[DFT (PBEsol)] NaReO4 (I41/a), (001) surface, 5.8 Å film: surface energy γ = 0.18 J/m2
[DFT (r2SCAN)] SnSiO₄ (Pmn2₁, No. 31), (1 0 0) surface plane, thickness t = 7.4 Å: surface energy γ = 1.68 J/m2
[MACE-MPA-0 (machine-learned potential)] CrSi2-type TaGe₂, (0001) surface plane, thickness t = 11.3 Å: surface energy γ = 1.47 J/m2
[PET-OMat-S (machine-learned potential)] D019 MgCd₃, (0001) surface plane, thickness t = 7.6 Å: surface energy γ = 0.36 J/m2
[DFT (PBE)] VCoSi (Pnma, No. 62), (0 1 0) surface plane, thickness t = 5.3 Å: surface energy γ = 3.01 J/m2
[DFT (PBE)] Mg₃ZnIn₂ (P6̄2m, No. 189), (0 1 0) surface plane, thickness t = 9.9 Å: surface energy γ = 0.54 J/m2
[WC] Li2Sn5 (P4/mbm), (100) surface, 15.2 Å film (remark: doubtful: it includes the strain energy of another functional's geometry): surface energy γ = 0.53 J/m2
[DFT (r2SCAN)] scheelite-type AgO₄I, (0 0 1) surface plane, thickness t = 5.8 Å: surface energy γ = 0.27 J/m2
[PET-OMAD-S (machine-learned potential)] hcp Pb (P63/mmc), (0001) surface, 8.8 Å film: surface energy γ = 0.35 J/m2 [measured: Pb (Fm-3m): mean surface energy = 0.56 J/m² (generally measured just below the melting point)]
[DFT (PBEsol)] MnCoAs (P4/nmm, No. 129), (1 0 0) surface plane, thickness t = 9.0 Å: surface energy γ = 1.83 J/m2
[DFT (r2SCAN)] B₃NP₂ (Imm2, No. 44), (1 0 0) surface plane, thickness t = 7.5 Å: surface energy γ = 1.21 J/m2
[RPBE] RuNiSi₂ (P4/mmm, No. 123), (1 1 0) surface plane, thickness t = 6.2 Å (remark: doubtful: it includes the strain energy of another functional's geometry): surface energy γ = 0.91 J/m2
[DFT (PBEsol)] Ni₂GeSi (P2₁, No. 4), (0 0 1) surface plane, thickness t = 13.8 Å: surface energy γ = 0.96 J/m2
[PET-MAD-S 1.6+D3(BJ) (machine-learned potential)] orthorhombic AgInS₂, (0 1 0) surface plane, thickness t = 12.3 Å: surface energy γ = 0.53 J/m2
[PET-MAD-S 1.6 (machine-learned potential)] TaNbTe₈ (P422, No. 89), (1 0 0) surface plane, thickness t = 13.0 Å: surface energy γ = 0.06 J/m2
[DFT (r2SCAN)] Ni2Al5 (C2/m), (100) surface, 8.9 Å film (remark: doubtful: it includes the strain energy of another functional's geometry): surface energy γ = 1.18 J/m2
[RPBE] TiPtSi₂ (Pmn2₁, No. 31), (1 0 0) surface plane, thickness t = 8.0 Å (remark: doubtful: it includes the strain energy of another functional's geometry): surface energy γ = 0.93 J/m2
[DFT (PBE)] NiAs-type IrSn, (101̄0) surface plane, thickness t = 6.9 Å (remark: doubtful: it includes the strain energy of another functional's geometry): surface energy γ = 1.12 J/m2
[DFT (PBE)] Sn₂STe (Cm, No. 8), (0 1 0) surface plane, thickness t = 4.3 Å (remark: doubtful: it includes the strain energy of another functional's geometry): surface energy γ = 0.09 J/m2
[PET-MAD-S 1.6+D3(BJ) (machine-learned potential)] Sb2SeTe2 (C2/m), (010) surface, 6.3 Å film: surface energy γ = 0.43 J/m2
[TPSS] HfTiO₄ (P2₁2₁2, No. 18), (0 1 0) surface plane, thickness t = 7.6 Å (remark: doubtful: it includes the strain energy of another functional's geometry): surface energy γ = 1.35 J/m2
[MACE-MPA-0 (machine-learned potential)] FeB-type HfSi (Pnma), (100) surface, 17.0 Å film: surface energy γ = 2.28 J/m2
[DFT (r2SCAN)] Sn2Si3C2Ge3 (Cm), (010) surface, 3.8 Å film (remark: doubtful: it includes the strain energy of another functional's geometry): surface energy γ = 0.76 J/m2
[PET-MAD-S 1.6 (machine-learned potential)] YSc₄N₅ (I4/m, No. 87), (0 0 1) surface plane, thickness t = 6.9 Å: surface energy γ = 1.30 J/m2
[PET-OMAD-S (machine-learned potential)] In2NP (P3m1), (11-20) surface, 7.8 Å film: surface energy γ = 0.50 J/m2
[DFT (PBE)] Zr₃RuW₂Si₃ (Amm2, No. 38), (0 1 0) surface plane, thickness t = 18.3 Å: surface energy γ = 2.60 J/m2
[DFT (LDA)] rhombohedral Sb, (101̄1) surface plane, thickness t = 14.4 Å: surface energy γ = 0.46 J/m2
[PET-OMAD-S (machine-learned potential)] TiGe₂O₆ (C2, No. 5), (0 0 1) surface plane, thickness t = 11.6 Å: surface energy γ = 0.70 J/m2
[DFT (r2SCAN)] PtNiAl₂ (P2₁, No. 4), (1 0 0) surface plane, thickness t = 4.7 Å (remark: doubtful: it includes the strain energy of another functional's geometry): surface energy γ = 1.68 J/m2
[MACE-MPA-0+D3(BJ) (machine-learned potential)] CdZnO₂ (R3m, No. 160), (112̄0) surface plane, thickness t = 5.1 Å: surface energy γ = 0.97 J/m2
[r²SCAN+rVV10] W, (1 1 1) surface plane, thickness t = 10.0 Å (remark: doubtful: it includes the strain energy of another functional's geometry): surface energy γ = 4.16 J/m2 [measured: W (Im-3m): mean surface energy = 2.9 J/m² (crystal-vapour)]
[PET-OMat-S (machine-learned potential)] rutile VO₂ (P4₂/mnm, No. 136), (0 0 1) surface plane, thickness t = 4.2 Å: surface energy γ = 1.67 J/m2